An Y–La defect pair (Y(Zr)–La(Zr)) in monoclinic ZrO2 (space group P2_1/c, monoclinic) (ground-state structure at each charge state q) was studied in hybrid DFT (HSE06) (remark: not checked against measurements), where its change in defect formation energy at -1.5% volumetric strain under hydrostatic deformation, charge state 0 equals 347 meV, its change in defect formation energy at +1.5% volumetric strain under hydrostatic deformation, charge state 0 equals -382 meV, its strain-induced shift in formation energy under -2% in-plane biaxial strain on (001), charge state q = 0 equals 571 meV, its strain-induced shift in formation energy under +2% in-plane biaxial strain on (001), charge state q = 0 equals -656 meV, its formation energy change ΔE_form of the defect in charge state 0 (uniaxial stress ∥ [100], -1% strain) equals 60 meV and its formation energy change ΔE_form of the defect in charge state 0 (uniaxial stress ∥ [100], +1% strain) equals -77 meV.